Computed values

We ran r²SCAN+rVV10 on a random solid solution of Pt(Se1−xSx)2 (x = 0.257) (P-3m1) and found that its volume is 21 Å³ per atom.